DFT results

At the rVV10 level, CrNbS4 (P-6m2, hexagonal) (pressure: 8 GPa) (remark: doubtful) shows a density of states within about 0.2 eV of the Fermi energy of 0.450 states/eV per atom.

According to rev-vdW-DF2, GeSb2Se4 (I-4m2, tetragonal) has a formation energy of -0.17 eV per atom.

According to r²SCAN+rVV10, TaNbCN (Pm, monoclinic) has a density of states within about 0.2 eV of the Fermi energy of 0.515 states/eV per atom.

According to revPBE, Rb2TeCl3I3 (R3m, rhombohedral) has a reciprocal of the direction-averaged inverse hole effective mass of 1.642 m₀.

According to PET-OMAD-S (machine-learned potential), TaNbN2 (Pm) (+2% biaxial strain in the (001) plane) has a volume of 11.0 Å³ per atom.

According to PET-OMat-S (machine-learned potential), AgPb3 (I4/mmm, tetragonal) (-1.5% (100) biaxial strain) has a total energy per atom referenced to zero strain of 0.226 meV/atom and an average in-plane stress (σxx + σyy)/2 (tensile > 0) of -0.053 GPa.

According to DFT-PBE, SnSiGe2 (P-4m2) has a compression modulus of 56 GPa.

According to DFT-r2SCAN, BaSrSn6 (Fm-3m, cubic) has a formation energy of -0.36 eV per atom.